First-principles data

| compound | measured | theory | energy of formation [eV/atom] |
|---|---|---|---|
| trirutile-type MgO₆Ta₂ | - | DFT (LDA) | -3.20 |
| CsCl-type CsI | formation enthalpy -337 kJ/mol (298 K) | vdW-DF3-opt2 | -1.61 |